Simulation summary

With SevenNet-l3i5+D3(BJ) (machine-learned potential), we obtain for As4 Ge3 in I-43d (+1.6% biaxial strain parallel to (001), zero out-of-plane strain) a lowest optical phonon at the zone centre (negative if imaginary) of 32.16 cm⁻¹.

Calculations on Hg6 S7 Zn1 in I-4m2 with LDA yield a lattice constant a of 4.056 Å, a lattice constant c of 40.62 Å, a density of 7.423 g/cm³, a mean distance to the nearest neighbour of 2.482 Å, a shortest distance from Zn to its first shell of neighbours of 2.341 Å and a longest distance from Zn to its first shell of neighbours of 2.341 Å.